Calculated properties

crystal, case, method, remark, result
"W-doped MgZnO2 (Pmc2₁), 12.5% W_Mg, 2.6×10²¹ cm⁻³", "ordered alloy, periodically repeated neutral dopants, lattice constants fixed at the undoped r2SCAN values, no SOC", r2SCAN, not checked against measurements; the host is distorted throughout the cell, "average energy of the spin-minority W d-derived level within the conduction band, referenced to the valence-band maximum 5.00 eV; lowest energy of the minority-spin W d-like level lying in the conduction band, measured from the valence-band maximum 3.78 eV; E_top of the minority-spin W d conduction-band level − E_VBM 7.34 eV; occupancy of the minority-spin W d level in the conduction band 0.0 %; fraction of the minority-spin W d conduction-band state localized on W 53 %"
"O loss from cyclo[C(CH2O)CHCHCHCH]* to the surface, giving cyclo[C(CH2)CHCHCHCH]* + O*, on Pt(111)", -, RPBE//rev-vdW-DF2, -, activation energy (E_a) relative to the adsorbed reactant state 0.96 eV